Compound & Symmetry & System & Theory & Remark & Result \\
\hline
Nb5Fe & Cmmm & - & DFT-PBEsol & - & density of states within about 0.2 eV of the Fermi level 0.839 states/eV per atom; spin polarisation near the Fermi level 3.63 %; largest spin moment on one atom 0.559 μB \\
Au$_{2}$K$_{2}$Cs & No. 36 & (1 0 0) surface plane, slab thickness = 5.1 Å & DFT (r2SCAN) & - & density of states within about 0.2 eV of the Fermi level 0.621 states/eV per atom \\
Al$_{3}$AgY$_{4}$ & No. 123 & - & r2SCAN+SOC & - & density of states within about 0.2 eV of the Fermi level 0.553 states/eV per atom \\
La3ZnIn2 & P4/mmm & (110) surface, 5.3 Å film & DFT (r2SCAN) & doubtful & density of states within about 0.2 eV of the Fermi level 0.921 states/eV per atom \\
In$_{2}$ZnAg$_{4}$ & No. 12 & - & hybrid DFT (HSE06) & - & density of states within about 0.2 eV of the Fermi level 0.259 states/eV per atom \\
PtRhMnMg & No. 216 & (1 1 0) surface plane, slab thickness = 4.3 Å & PBEsol+SOC & - & density of states within about 0.2 eV of the Fermi level 0.829 states/eV per atom; largest spin moment on one atom 3.565 μB; largest orbital moment on one atom, in size 0.028 μB \\
UGe$_{3}$ & No. 221 & (1 1 1) surface plane, slab thickness = 9.6 Å & mBEEF & - & density of states within about 0.2 eV of the Fermi level 1.439 states/eV per atom \\
Al$_{2}$Rh & No. 189 & (10$\bar{1}$0) surface plane, slab thickness = 12.3 Å & DFT-PBEsol & - & density of states within about 0.2 eV of the Fermi level 0.458 states/eV per atom \\